DFT results

H₂O₂ adsorbed on α-cristobalite SiO₂(101) with 4.9 Si-CH₃ per nm², coverage 0.61 per nm², intact / rev-vdW-DF2//r²SCAN+rVV10 (remark: not checked against measurements) / E_ads (negative for stable adsorption) -0.40 eV
AlCl₃(ads) on a-Al₂O₃, OH site density 7.2 /nm², coverage 0.90 per nm², intact / HSE06-D3//r²SCAN+rVV10 (remark: not checked against measurements; one small patch, and a learned potential made the glass; counts from the monomer, though the vapour can be largely dimers; the surface is metastable, as it has a lower form; a bond of the surface opens) / E_ads (negative for stable adsorption) -2.86 eV
CH₄ adsorbed on the (0001) face of β-Si₃N₄ carrying 6.0 × 10¹⁴ cm⁻² NH₂ and 6.0 × 10¹⁴ cm⁻² NH, coverage 0.67 per nm², intact / ωB97M-V//r²SCAN+rVV10 (remark: not checked against measurements) / E_ads (negative for stable adsorption) -0.15 eV
Cl₂/Si(100)-(2×1) with OH and H on opposite ends of each dimer and every OH on the same side of the row, coverage 0.85 per nm², intact / RPBE-D3//r²SCAN+rVV10 (remark: not checked against measurements; at best metastable, as a reacted form is lower in r2SCAN+rVV10) / E_ads (negative for stable adsorption) -0.33 eV
HBr/hydroxylated m-ZrO₂(-111), bridging OH density 4.5 nm⁻², coverage 0.75 per nm², intact / rev-vdW-DF2//r²SCAN+rVV10 (remark: not checked against measurements; at best metastable, as a reacted form is lower in r2SCAN+rVV10) / E_ads (negative for stable adsorption) -0.36 eV
cyclo-[C(C(CH₂)(CH₃))CHCHC(CH₃)CHCH] on Ru(10-11) / rev-vdW-DF2 (remark: this method missed its lab check) / adsorption energy (negative values indicate binding) -4.19 eV / reaction energy of formation from gaseous CH₄ and gaseous H₂ 5.77 eV
CH3 adsorbed on Al/Sc-terminated Al3Sc(111) precovered with 13.8 Al per nm², 1.16 nm² cell / optB88-vdW//rev-vdW-DF2 (remark: the same calculation in rev-vdW-DF2 missed its lab check on clean surfaces) / adsorption energy (negative values indicate binding) -2.05 eV / change in adsorption energy relative to the clean surface (positive = weaker binding) 0.10 eV
SiHMe3 adsorbed on bare Si0.5Ge0.5(100), with buckled dimers (p(2×2)), coverage 0.82 per nm², intact / RPBE-D3//r²SCAN+rVV10 (remark: the same calculation in r2SCAN+rVV10 missed its lab check; one random arrangement of the alloy) / E_ads (negative for stable adsorption) -0.66 eV
EtSH adsorbed on bare monoclinic HfO2(-111), coverage 0.76 per nm², intact / r²SCAN+rVV10 (remark: not checked against measurements; at best metastable, as a reacted form is lower in r2SCAN+rVV10) / E_ads (negative for stable adsorption) -1.18 eV
Hhfac adsorbed on Al-terminated θ-CuAl2(001), Hhfac: hexafluoroacetylacetone (enol) / optB88-vdW//rev-vdW-DF2 (remark: the same calculation in rev-vdW-DF2 missed its lab check) / adsorption energy (negative values indicate binding) -3.28 eV / formation energy (gas-phase reference states: H₂O, CH₄, HF, H₂) 6.26 eV
SiMe3(NHSiMe3) adsorbed on TiN(111), with a full layer of O in the places of the next N, coverage 0.68 per nm², intact / rev-vdW-DF2 (remark: not checked against measurements; an idealized termination; a bond of the surface opens) / E_ads (negative for stable adsorption) -1.00 eV
N₂/CoSi(100) with mixed Co/Si termination / r²SCAN+rVV10//rev-vdW-DF2 (remark: the same calculation in rev-vdW-DF2 missed its lab check; the slab's lower magnetic state isn't used) / adsorption energy (negative values indicate binding) -1.11 eV / reaction energy of formation from gaseous NH₃ and gaseous H₂ 0.88 eV
AlH₂I/NiAl(110) with mixed Al/Ni termination / optB88-vdW//rev-vdW-DF2 (remark: the same calculation in rev-vdW-DF2 missed its lab check) / adsorption energy (negative values indicate binding) -2.00 eV / formation energy w.r.t. Al(s) + HI(g) + H₂(g) -2.25 eV
F2 adsorbed on hydroxylated rutile SnO2(110), with 4.7 terminal OH and 4.7 bridging OH per nm², coverage 0.78 per nm², intact / r²SCAN+rVV10 (remark: not checked against measurements; depends on the slab's thickness; at best metastable, as a reacted form is lower in r2SCAN+rVV10) / E_ads (negative for stable adsorption) -0.31 eV
iodine adatom on the (111) surface of rhodium / rev-vdW-DF2 (remark: this method missed its lab check) / adsorption energy (negative values indicate binding) -3.40 eV / reaction energy of formation from gaseous HI and gaseous H₂ -2.27 eV
MoBr₄ on N-precovered Mo(110) (8.0 N/nm²), 1.12 nm² cell / RPBE//rev-vdW-DF2 (remark: the same calculation in rev-vdW-DF2 missed its lab check on clean surfaces; the layer rearranges into a higher form than its reference, and a lower one may exist; an adsorbed state may be short-lived; it may split as it lands) / adsorption energy (negative values indicate binding) -0.94 eV / change in adsorption energy relative to the clean surface (positive = weaker binding) 3.14 eV
adsorbed AlCl₃ on clean InP(110), coverage 0.68 per nm², intact / RPBE-D3//r²SCAN+rVV10 (remark: the same calculation in r2SCAN+rVV10 missed its lab check; counts from the monomer, though the vapour can be largely dimers) / E_ads (negative for stable adsorption) -2.03 eV
Al(dmap)(CH3)2 adsorbed on Cu(111), dmap: 1-dimethylamino-2-propoxide / optB88-vdW//rev-vdW-DF2 (remark: the same calculation in rev-vdW-DF2 missed its lab check) / adsorption energy (negative values indicate binding) -1.13 eV / formation energy referenced to solid Al and gas-phase CH₄, H₂O, NH₃ and H₂ 2.77 eV